Simulation summary

the reaction RuO(dmpd)* → Ru(dmpd)* + O* on Ru(10-15) (dmpd: 2,4-dimethylpentadienyl) was studied in rev-vdW-DF2 (remark: this method puts whole depositions too far uphill), where its reaction energy (each species adsorbed separately) equals -0.59 eV.